First-principles data

With BEEF-vdW on rev-vdW-DF2 geometries, we obtain for an ordered monolayer of the phosphonic acid C10H6F17O3P (R-PO(OH)2 → RPO3H* + ½ H2, R = 1H,1H,2H,2H-perfluorodecyl) on clean TiN(100) surface (remark: not checked against measurements; a small difference, which magnifies errors) a grafting energy per additional molecule between grafting densities of 2.80 and 3.20 nm⁻² (negative = favourable) of -4.6 eV and a grafting energy per additional molecule between grafting densities of 3.20 and 3.74 nm⁻² (negative = favourable) of -2.5 eV. With ωB97M(2)//PBE0-D3(BJ), we obtain for the gas-phase reaction Zr(iBu)4 → ZrH(iBu)3 + Me2C=CH2 (remark: not checked against measurements; the saddle lies below the separated products) a one-step activation enthalpy at 298 K of 95.8 kJ/mol. With RPBE//r²SCAN+rVV10, we obtain for the etch step *MoF3 + *F → MoF4(g) (the Mo is an adatom, and takes F from the terrace) on Mo(110) with 0.9 F/nm² on the terrace (1.12 nm² surface cell) (remark: not checked against measurements; the open-shell product is less sure; the path was followed in a higher electronic state) an effective barrier including desorption, defined as the largest rise from any state to a later state of 2.45 eV. With r2SCAN meta-GGA, we obtain for a Ga atom (neighbours O at 1.86, 1.91, 1.91, 2.03 and 2.20 Å; nearest metal Zn at 2.87 Å; 2.96 Å from the defect) at interstitial H (charge 0; as H on metal; nearest metals Zn at 1.9 Å, Ga at 2.7 Å, Ga at 3.0 Å, Ga at 3.2 Å and Zn at 3.4 Å) in amorphous In-Ga-Zn oxide (In:Ga:Zn = 1:2:1) (remark: a learned potential made the glass; the structure isn't a minimum in HSE06; this form is never the stable one in HSE06) a l = 0 component of the spin population in the atom's PAW augmentation sphere of -0.001 electrons, a np↑ − np↓ within the atomic PAW sphere of -0.002 electrons and a spin-up minus spin-down d occupation in the atom's PAW sphere of 0.000 electrons. Calculations on the Σ9(221)[1-10] STGB in CsCl-type NiAl with Si substituted for Ni (solute coverage of 1.35 nm⁻²) with r²SCAN + Landauer transport (remark: this method missed its lab check on pure metals' clean boundaries; a lower structure may exist; may not be converged) yield a ΔRA relative to the clean boundary of -0.080 fΩ m², a resistance-area product of 1.04 fΩ m², a R̄ of 52.3 % and a Landauer–Büttiker conductance per unit area of 0.5051 ×10¹⁵ S/m². With r²SCAN ΔSCF on r²SCAN+rVV10 geometries, we obtain for an O atom (in CO; bonded to C) of reacted tricarbonyl(1,3-cyclohexadiene)ruthenium (split into C8H8O2Ru (on Cu) and CO (on Cu)) on uncovered (111) face of copper (1.14 nm⁻² coverage) (remark: not checked against measurements; other products may be lower) a core-level O 1s binding-energy shift (relative to O bonded to C in gaseous Ru(chd)(CO)3, after adding the adsorbate-free surface's work function) of -2.93 eV, an initial-state part of the O 1s shift (relative to O bonded to C in gaseous Ru(chd)(CO)3, after adding the adsorbate-free surface's work function) of 0.34 eV and a final-state (screening) part of the O 1s shift (relative to O bonded to C in gaseous Ru(chd)(CO)3, after adding the adsorbate-free surface's work function) of -3.27 eV. With B2GP-PLYP-D3(BJ)//ωB97X-D3(BJ), we obtain for gaseous CH2 (name: methylene) (remark: not checked against measurements) a vertical ionization energy of 10.29 eV, a vertical electron affinity EA_v of 0.08 eV and a negative-ion vertical detachment energy of 0.90 eV. With r2SCAN meta-GGA, we obtain for the recoil ejection of H from the surface of initially bare Ru(0001), then modified (added H: 4.0 per nm²) (kick along the outward normal to the H atom, which has 3 H-Ru bonds to the surface and is outermost, 0.76 nm² cell at 0 K) a mean length of its H-Ru bonds to the surface (before the kick) of 1.90 Å, an initial Bader charge of the H recoil atom of -0.26 e and a mean partial charge from Bader analysis on the ruthenium attached to it before momentum transfer of 0.02 e. With HISS, we obtain for C at the O position in beta-Ga2O3 in C2/m (O site type: 3 × Ga at mean 1.87 Å, spin polarization 1 μB at q = +1 and 0 μB at q = 0) (remark: one charge is never the lowest (negative U); the host also self-traps holes; from an extrapolated curve; such barriers missed their lab check, and real ones can be far lower) a classical hole trapping barrier from configuration-coordinate potential energy curves, defect charge 0 before capture of 0.32 eV. Calculations on the reaction [C4H9O3P]H* + MoO2Cl2 → [C4H9O3P]MoO2Cl* + HCl at a full inhibitor layer of butylphosphonic acid (bound by BuPO3H2 + OH* → PC4H10O3* + H2O; 3.4 per nm²) on a-SiO2 with a surface OH coverage of 4.1 per nm² (1.45 nm² surface unit cell, gas-phase pressure of 10 Pa) with transition-state theory on r²SCAN+rVV10 (remark: not checked against measurements; a chelated product may be lower; one patch of a glass that a learned potential made; the slab has a lower form; with estimated vibrations) yield a log10(net TOF / s⁻¹) at 250 °C, without competing reactions of 3.3, a log10(net TOF / s⁻¹) at 400 °C, without competing reactions of 2.6 and a log10(net TOF / s⁻¹) at 550 °C, without competing reactions of 2.1. With r²SCAN with HSE06 band edges + a polaron self-interaction correction, we obtain for Mg at the Al position in corundum (Al2O3) (best-case growth conditions for incorporation, μ_Mg = -5.14 eV and μ_Al = -6.62 eV with the elemental standard states as zero) (remark: not checked against measurements) a formation energy at the VBM for charge state 0 of 2.08 eV. Calculations on a Zn-vacancy complex in Si (total spin moment of 0 μB in the 0 charge state and 1 μB in the -1 charge state) with DD-r²SCAN (remark: it has rearranged away from the named sites; such values missed their lab check) yield an emission linewidth at 0 K for electron capture by the 0 charge state of 0.06 eV and an emission FWHM at 0 K for hole capture in charge state -1 of 0.07 eV.